GGA-PBEsol run on Sc2Mn2Ga2C (C2/m) finished: cell volume per atom = 14.1 Å³/atom
r²SCAN+D4 run on CsRb3Br4F4 (Amm2) finished: cell volume per atom = 27.6 Å³/atom
r²SCAN run on hexagonal Ti₃Sn finished: cell volume per atom = 17.8 Å³/atom
PET-OMat-S (machine-learned potential) run on cubic Sc-Ir-Co compound Sc₂IrCo (Fm3̄m) finished: cell volume per atom = 16.1 Å³/atom
PET-OMAD-S (machine-learned potential) run on orthorhombic ordered PbSi₀.₅Ge₃.₅ (Imm2) finished: cell volume per atom = 25.6 Å³/atom
r²SCAN run on monoclinic CuAlSeTe (Cc) finished: cell volume per atom = 24.4 Å³/atom
GGA-PBEsol run on Pb4CdTe2S3 (Immm) finished: cell volume per atom = 27.7 Å³/atom
r²SCAN run on monoclinic InGa₆P₂N₂Sb₃ (Cm) finished: cell volume per atom = 21.0 Å³/atom